| Formula | Symmetry | System | Theory | Result |
|---|---|---|---|---|
| SrSn5Te6(010) | #12 | 20.2 Å slab | r²SCAN+rVV10 | E_vac − E_CBM 4.40 eV |
| aluminum | #139 | - | LAK | density of electronic states g(E) within roughly 0.4 eV on either side of the Fermi level 0.330 states/eV per atom |